DFT results

- Al3Ir (P63/mmc), free-standing 0.77 nm thick (0001) film, 6 atomic layers, both faces Al-terminated and cut 1.32 Å above the next Al/Ir layer, 300 K, current along [1-100]: PBEsol + non-self-consistent spin-orbit coupling on rescaled r2SCAN geometries (remark: not checked against measurements; run without spin, though it may be magnetic) ballistic conductance per width (Fermi level shifted by -0.2 eV) 3.61 G₀/nm, ballistic conductance per width (Fermi level shifted by -0.1 eV) 4.50 G₀/nm, ballistic conductance per width (Fermi level shifted by +0.1 eV) 7.41 G₀/nm, ballistic conductance per width (Fermi level shifted by +0.2 eV) 6.81 G₀/nm
- Mo (No. 229), freestanding (111) thin film (t = 1.18 nm), 13 atomic layers thick, top surface covered by an ordered fluorine overlayer at 5.8 atoms nm⁻², T = 300 K, current ∥ [1$\bar{2}$1]: r²SCAN (remark: not checked against measurements) ballistic conductance per width (Fermi level shifted by -0.2 eV) 7.01 G₀/nm, ballistic conductance per width (Fermi level shifted by -0.1 eV) 6.98 G₀/nm, ballistic conductance per width (Fermi level shifted by +0.1 eV) 6.78 G₀/nm, ballistic conductance per width (Fermi level shifted by +0.2 eV) 5.41 G₀/nm